At the r2SCAN+rVV10 level, a Hf atom (in H2HfO2; bonded to 2 O, and to 3 O of the surface) of the adsorbed product of the step O-H* + O-Hf(OH)3* → (O)2Hf(OH)2* + H2O (earlier: HfCl4 binds at O-H and loses Cl as HCl, then H2O replaces the grafted group's Cl with OH, releasing HCl (three times)) on hydroxylated α-Al2O3(0001), with 15.3 bridging OH per nm² (coverage 0.73 per nm²) (remark: the product may have lower forms) shows a z coordinate relative to the highest non-hydrogen atom of the slab without adsorbate of 1.1 Å.
According to r2SCAN+rVV10, an O atom (in C3NiO3; bonded to C; O-C 1.16 Å; one of 2 alike) of the adsorbed product of the step Ni(CO)4 → Ni(CO)3* + CO* on adsorbate-free Pt (111) facet (coverage = 0.94/nm2) (remark: the program warned about the relaxation's electronic state; the product may have lower forms) has a z coordinate relative to the highest non-hydrogen atom of the slab without adsorbate of 3.0 Å.
At the r2SCAN+rVV10 level, a C atom (bonded to 2 C and N, and to W of the surface; C-C 1.42 to 1.46 Å, C-N 1.44 Å, C-surface W 2.43 Å) of intact adsorbed benzotriazole on adsorbate-free W (110) facet (coverage = 0.88/nm2) shows a z coordinate relative to the highest non-hydrogen atom of the slab without adsorbate of 2.1 Å.
According to r2SCAN+rVV10, an F atom (in F5W; bonded to W; F-W 1.89 Å; one of 4 alike) of the adsorbed product of the step WF6 → WF5* + F* on adsorbate-free Pd (111) facet (coverage = 0.95/nm2) (remark: the product may have lower forms) has a z coordinate relative to the highest non-hydrogen atom of the slab without adsorbate of 2.5 Å.
According to r2SCAN+rVV10, an N atom (in C12H30N4W; bonded to 2 C and W, and to Hf of the surface; N-C 1.47 to 1.48 Å, N-W 2.17 Å, N-surface Hf 2.47 Å) of reacted W(NtBu)2(NMe2)2 (turned into C12H31N4OW (with OH from the slab, on Hf and O)) on hydroxylated monoclinic HfO2(-111) surface (2.3 terminal OH/nm², 2.3 bridging OH/nm²) (coverage = 0.57/nm2) (remark: other products may be lower) has a z coordinate relative to the highest non-hydrogen atom of the slab without adsorbate of 0.7 Å.